Task: estimate the SOGGA11 result for Ca2LaYIn4Si4 (No. 12).
Answer: DOS within ~0.4 eV of E_F 0.371 states/eV per atom